Calculated properties

Crystal, Method, Specific resistance [fΩ m²]
Σ = 5 (100) twist boundary in Cu, "LDA (SIESTA, on a learned potential's structure, single-ζ)", 0.156
Σ13(510) grain boundary in Cu with a vacancy at the loose site and substitutional S at the tight site, "r2SCAN (our DFT code, on a learned potential's structure)", 0.529
Mo Σ7(123) GB with O and C interstitials at sites 1 and 3 respectively, "LDA (CP2K, on a learned potential's structure, grid ry: 600, mesh ang: 28, transmission mesh ang: 130)", 1.580
(10-11) grain boundary in Ru with C substituted at the large-volume site (2× supercell), "r2SCAN (our DFT code, on a learned potential's structure)", 0.742
a (10-13) grain boundary in Ru, "LDA (CP2K, unrelaxed, basis: double-ζ polarised, mesh ang: 28, reach ang: 12, transmission mesh ang: 130)", 0.314
Σ7(123) molybdenum bicrystal interface with carbon incorporated interstitially at site 1, "r2SCAN (CP2K, on a learned potential's structure, mesh ang: 30, transmission mesh ang: 130)", 0.846
Σ5(210) grain boundary in copper with the host atom at the large-volume site replaced by oxygen and the one at the small-volume site removed, "r2SCAN (CP2K, on a learned potential's structure, mesh ang: 28, transmission mesh ang: 130)", 1.248
a Σ13(510) grain boundary in Mo with S in hole 3, "r2SCAN (CP2K, on a learned potential's structure, mesh ang: 28, transmission mesh ang: 130)", 1.084
Mo Σ3(112) grain boundary with a vacancy at the loose site (2-fold supercell), "r2SCAN (our DFT code, on a learned potential's structure, transmission mesh ang: 130)", 0.91